DFT results

rev-vdW-DF2 gives the reaction RuO(PhEt)* → Ru(PhEt)* + O* on Ru(10-15) (PhEt: ethylbenzene) (remark: this method missed its lab check; the barrier may be too low, as DFT didn't follow the whole path) an intrinsic activation energy of the surface step, from the adsorbed reactant of 0.20 eV.
r2SCAN+rVV10//rev-vdW-DF2 gives SiH(CH3)2(a) → SiHCH3(a) + CH3(a) on the molybdenum (110) surface (remark: the same calculation in rev-vdW-DF2 missed its lab check) an intrinsic activation energy of the surface step, from the adsorbed reactant of 0.45 eV.